DFT results

r²SCAN run on Ag2CuAsS4 (001) surface (space group I-4, #82) finished: surface energy = 0.32 J/m²
r²SCAN run on Sc5SiSe5 (20-1) surface (space group C2/m, #12) finished: surface energy = 0.62 J/m²
r²SCAN run on Ni2GaAl2 (01-11) surface (space group P-3m1, #164), no spin finished: surface energy = 1.65 J/m²
r2SCAN+rVV10 run on Sr2Ga (001) surface (space group C2/m, #12) finished: surface energy = 0.39 J/m²
r²SCAN run on Mo4GaAlC2 (10-10) surface (space group P-6m2, #187) finished: surface energy = 1.85 J/m²
r²SCAN run on Hf3RhO (130) surface (space group Cmcm, #63) finished: surface energy = 1.80 J/m²
r2SCAN+rVV10 run on RbKTe (001) surface (space group P4/nmm, #129) finished: surface energy = 0.22 J/m²
r²SCAN run on MgZn2N2 (0001) surface (space group P-3m1, #164) finished: surface energy = 0.72 J/m²